Computed values

GaAl₂ (I4/mmm) / DFT-PBE (remark: doubtful) / mean Fermi velocity: 11.82 10⁵ m/s
BaAu₂ (P6/mmm) / DFT-PBEsol / mean Fermi velocity: 6.791 10⁵ m/s
beta-ZrSi / WC (remark: doubtful) / mean Fermi velocity: 4.874 10⁵ m/s
TiS₂ (P3̄m1) / PBE+D2 / mean Fermi velocity: 3.336 10⁵ m/s
Fe₃Co (Cmmm) / DFT-PBEsol / mean Fermi velocity: 3.496 10⁵ m/s / spin polarisation near the Fermi level: -11.08 % / largest spin moment on one atom: 2.516 μB
Ni₂ZnCu (Fm3̄m) / DFT-PBEsol / mean Fermi velocity: 6.048 10⁵ m/s
ordered Sn₀.₅Ge₀.₅ (P6₃/mmc) / DFT-PBE / mean Fermi velocity: 9.268 10⁵ m/s
NiCu (C2/m) / DFT (LDA) / mean Fermi velocity: 2.404 10⁵ m/s
CaGe (Cmcm) / DFT-PBE (remark: doubtful) / mean Fermi velocity: 3.814 10⁵ m/s
MgLiBi (F4̄3m) / rSCAN / mean Fermi velocity: 6.288 10⁵ m/s
CrB-type CaSi (Cmcm) / DFT (r2SCAN) (remark: doubtful) / mean Fermi velocity: 3.705 10⁵ m/s
hcp Cd / DFT-PBE (remark: doubtful) / mean Fermi velocity: 12.22 10⁵ m/s